Simulation summary

Task: estimate the r2SCAN meta-GGA result for Cs2PdBiSb (C2/m, #12) (superlattice with a 2 + 2 repeat) (remark: doubtful).
Answer: harmonic mean of the directional hole effective masses 1.213 m0

Q: What does r2SCAN meta-GGA give for BaSrCd2Bi2H2 (P21/m, #11) (superlattice with a 2 + 2 repeat)?
A: The harmonic mean of the directional hole effective masses is 0.324 m0 and the median of the optical transition energies is 3.078 eV.